First-principles data

crystal; space group; case; theory; remark; result
3C-SiC; F-43m; In on C's site, charge +1, 2 unpaired electrons, no free-carrier scattering, 1e20 defects/cm³; HSE06 (partly with r2SCAN force constants) + T-matrix and Boltzmann transport; "the same calculation in r2SCAN missed its lab check on dopants that give free carriers; the defect's scattering is probably a little low; leaves out scattering by the defect's spin or reorientation; may not be converged in the phonon mesh; rough, as its electronic state depends on the k-points"; "κ_ph at 300 K for a 20 nm phonon-boundary scattering length 26.4 W/m·K; κ_ph at 300 K for a 100 nm phonon-boundary scattering length 50.1 W/m·K; κ_ph at 300 K for a 1000 nm phonon-boundary scattering length 71.3 W/m·K"
zinc-blende gallium arsenide; -; interstitial cobalt, q = +1, S = 2/2, without phonon–carrier scattering, n_def = 1×10²⁰ cm⁻³; r2SCAN + T-matrix and Boltzmann transport; "this method missed its lab check on dopants that give free carriers; the defect's scattering is probably a little low; leaves out scattering by the defect's spin or reorientation"; "κ_ph at 300 K for a 20 nm phonon-boundary scattering length 6.06 W/m·K; κ_ph at 300 K for a 100 nm phonon-boundary scattering length 12.6 W/m·K; κ_ph at 300 K for a 1000 nm phonon-boundary scattering length 22.4 W/m·K"
alpha-Ga2O3; R-3c; Cu on Ga's site, neutral, 2 unpaired electrons, 1e20 defects/cm³; HSE06 (partly with r2SCAN force constants) + T-matrix and Boltzmann transport; "the same calculation in r2SCAN missed its lab check; leaves out scattering by the defect's spin or reorientation"; "κ_L (⊥ c, 300 K) 14.0 W/m·K; phonon thermal conductivity parallel to the c-axis at T = 300 K 15.4 W/m·K"
AlSb (aluminum antimonide); F-43m, no. 216; oxygen substitutional on antimony, charge state +1, off-center O, free-carrier scattering neglected; PBEsol (partly with r2SCAN force constants) + T-matrix and Boltzmann transport; "the same calculation in r2SCAN missed its lab check on dopants that give free carriers; the defect's scattering is probably a little low"; "κ_L at 300 K with 1 × 10¹⁷ defects/cm³ 40.4 W/m·K; 300 K lattice thermal conductivity at a defect density of 1E18 cm-3 37.8 W/m·K; lattice thermal conductivity κ_l (300 K, 1e19 defects/cm³) 26.4 W/m·K; κ_ph (T = 300 K, N_def = 1 × 10²⁰ cm⁻³) 10.8 W/m·K"